Relaxed structures from a DFT study of Ni at the Σ5 (001) twist grain boundary in bcc Mo

They can include metastable forms and reference structures, such as a clean host or a free molecule. Learned potentials proposed many of the starting structures, and made any amorphous part.

A bicrystal and its third vector (Mo163Ni), relaxed in r2SCAN:
164
Lattice="9.9636 0 0.0102 0 9.9636 0.0083 -1.9573 2.0061 26.1504" pbc="T T T"
Mo 2.546 2.241 0.391
Mo 6.415 4.73 0.393
Mo 7.526 7.223 0.393
Mo 1.436 9.713 0.401
Mo 3.643 0.345 1.727
Mo 0.338 1.647 1.719
Mo 8.626 5.324 1.722
Mo 5.322 6.629 1.739
Mo 7.364 2.423 1.923
Mo 4.48 3.486 1.949
Mo 1.598 4.549 1.911
Mo 2.384 7.405 1.914
Mo 6.582 9.532 1.933
Mo 9.462 8.466 1.951
Mo 8.488 0.494 3.417
Mo 5.457 1.494 3.411
Mo 2.483 2.452 3.397
Mo 9.464 3.485 3.407
Mo 6.478 4.518 3.396
Mo 3.506 5.475 3.407
Mo 0.476 6.477 3.402
Mo 7.465 7.434 3.397
Mo 4.48 8.467 3.418
Mo 1.499 9.501 3.402
Mo 3.486 0.488 4.948
Mo 0.494 1.503 4.932
Mo 8.47 5.469 4.942
Mo 7.467 2.488 4.987
Mo 4.483 3.484 5
Mo 1.499 4.479 4.98
Mo 5.476 6.485 4.954
Mo 2.487 7.469 4.977
Mo 9.467 8.467 5.004
Mo 6.479 9.462 5.005
Mo 5.477 1.492 6.548
Mo 9.466 3.485 6.542
Mo 6.473 4.486 6.538
Mo 3.49 5.476 6.547
Mo 0.495 6.473 6.54
Mo 7.471 7.473 6.548
Mo 1.491 9.466 6.541
Mo 2.49 2.488 6.552
Mo 4.485 8.467 6.556
Mo 8.47 10.455 6.567
Mo 0.496 1.493 8.098
Mo 7.479 2.492 8.109
Mo 1.496 4.488 8.136
Mo 8.468 5.483 8.098
Mo 5.477 6.472 8.103
Mo 2.497 7.469 8.121
Mo -0.496 8.458 8.149
Mo 3.481 10.46 8.119
Mo 4.487 3.475 8.158
Mo 6.472 9.47 8.167
Mo 5.473 1.505 9.676
Mo 2.498 2.539 9.714
Mo -0.465 3.492 9.667
Mo 6.457 4.49 9.674
Mo 3.481 5.435 9.699
Mo 0.506 6.477 9.672
Mo 7.479 7.514 9.694
Mo 4.505 8.457 9.694
Mo 1.473 9.472 9.677
Mo 8.451 10.424 9.703
Mo 0.513 1.501 11.152
Mo 7.588 2.576 11.156
Mo 8.371 5.425 11.159
Mo 5.452 6.432 11.172
Mo 2.613 7.526 11.184
Mo 3.345 10.399 11.213
Mo 4.624 3.268 11.403
Mo 1.382 4.603 11.358
Mo -0.302 8.316 11.362
Mo 6.282 9.643 11.391
Ni 2.371 2.637 12.545
Mo 3.52 5.127 12.742
Mo 7.424 7.742 12.661
Mo 8.526 10.217 12.668
Mo -0.354 3.104 13.036
Mo 6.467 4.876 13.04
Mo 4.626 8.016 13.131
Mo 1.413 9.977 13.106
Mo 4.226 1.029 13.433
Mo -0.71 5.95 13.438
Mo 1.784 7.035 13.447
Mo 6.801 2.07 13.465
Mo 4.929 3.154 14.824
Mo 1.182 4.862 14.784
Mo -0.104 8.155 14.771
Mo 6.134 9.87 14.801
Mo 2.037 1.994 14.912
Mo 8.034 4.023 15.007
Mo 4.1 6.12 14.971
Mo 6.964 6.913 14.995
Mo 3.04 9.019 14.979
Mo -0.884 11.09 14.994
Mo 0.072 3.034 16.438
Mo -0.902 6.019 16.447
Mo 2.01 7.013 16.44
Mo 1.068 10.003 16.45
Mo 7 2.026 16.461
Mo 3.051 4.027 16.452
Mo 6.04 4.999 16.477
Mo 5.028 8.032 16.469
Mo 8.026 9.012 16.459
Mo 4.06 11.011 16.467
Mo 2.055 2.03 18.036
Mo 5.03 3.031 18.012
Mo 1.061 5.019 17.991
Mo 4.043 6.021 18.041
Mo 7.033 7.012 18.049
Mo 0.044 8.016 17.984
Mo 6.04 10.003 18.01
Mo -0.932 11.001 18.048
Mo 8.032 4.021 18.058
Mo 3.041 9.009 18.051
Mo 7.032 2.032 19.597
Mo 0.06 3.028 19.59
Mo 3.047 4.022 19.599
Mo 6.041 5.019 19.613
Mo -0.938 6.019 19.592
Mo 2.045 7.015 19.581
Mo 5.036 8.012 19.611
Mo 8.026 9.002 19.596
Mo 1.055 9.999 19.609
Mo 4.041 10.998 19.614
Mo 1.053 5.025 21.147
Mo 0.058 8.013 21.139
Mo 2.042 2.031 21.203
Mo 5.039 3.028 21.154
Mo 8.04 4.02 21.209
Mo 4.042 6.013 21.164
Mo 7.025 7.014 21.205
Mo 3.058 9.003 21.212
Mo 6.034 10.006 21.166
Mo -0.938 10.995 21.153
Mo 7.028 2.051 22.735
Mo 0.058 3.027 22.744
Mo 3.049 4.002 22.739
Mo -0.975 6.012 22.739
Mo 2.047 7.033 22.721
Mo 5.036 8.01 22.741
Mo 8.031 8.984 22.737
Mo 6.071 5.024 22.753
Mo 1.089 10.006 22.757
Mo 4.005 10.994 22.761
Mo 5.041 3.026 24.21
Mo 1.121 5.127 24.22
Mo 3.978 5.913 24.227
Mo 0.056 8.009 24.196
Mo 6.102 10.104 24.237
Mo -1.003 10.896 24.217
Mo 1.903 2.177 24.422
Mo -1.785 3.878 24.41
Mo 6.879 7.162 24.426
Mo 3.197 8.859 24.428
Mo -1.184 6.078 25.749
Mo 6.278 4.957 25.762
Mo 1.295 9.939 25.768
Mo 3.801 11.055 25.772
Mo 6.605 2.066 26.135
Mo 3.426 3.932 26.14
Mo 1.613 7.056 26.131
Mo -1.555 8.916 26.132
